Computed values

1. CmF3 in P63/mmc: HSE06 calculated least direct gap 7.53 eV, calculated band gap with spin-orbit coupling 6.42 eV
2. KBaMnO₄ in No. 62: HSE06 calculated least direct gap 3.59 eV
3. 15R-SiC in R3m: HSE06 calculated least direct gap 4.27 eV, calculated band gap with spin-orbit coupling 2.85 eV; vs observed: band gap = 2.99 eV (15R); SiC (cubic, F-43m): smallest direct gap = 6.0 eV (300 K)
4. C₁₃H₁₅FO₂ in No. 2: r²SCAN+rVV10 calculated least direct gap 4.73 eV
5. Li₂MgCrF₆ in No. 1: HSE06 calculated least direct gap 4.46 eV
6. In₂V₂O₇ in No. 227: HSE06 calculated least direct gap 2.62 eV
7. Sr4BiTe2Br in I4/mmm: HSE06 calculated least direct gap 1.59 eV, calculated band gap with spin-orbit coupling 1.12 eV, calculated least direct gap with spin-orbit coupling 1.14 eV
8. MgVF₆ in No. 12: HSE06 calculated least direct gap 3.32 eV
9. Ba₃Al₂(PO₄)₄ in No. 2: HSE06 calculated least direct gap 6.94 eV, calculated band gap with spin-orbit coupling 6.91 eV
10. Na3Br2Cl in Immm: r²SCAN+rVV10 calculated least direct gap 5.13 eV
11. Li₃Mn₂CrO₆ in No. 12: HSE06 calculated least direct gap 2.33 eV
12. C₄H₁₂AlLi in No. 14: HSE06 calculated least direct gap 5.85 eV, calculated band gap with spin-orbit coupling 5.85 eV
13. kukharenkoite-(Ce) (Ba₂Ce(CO₃)₃F): r²SCAN+U calculated least direct gap 2.02 eV
14. KTl₂GaF₆ in No. 225: HSE06 calculated least direct gap 5.89 eV, calculated band gap with spin-orbit coupling 5.67 eV, calculated least direct gap with spin-orbit coupling 5.67 eV
15. Y₂TiTe₄ in No. 12: r²SCAN+rVV10 calculated least direct gap 0.55 eV, calculated band gap with spin-orbit coupling 0.36 eV
16. Cs₂(O₂)Cl in No. 12: HSE06 calculated least direct gap 2.68 eV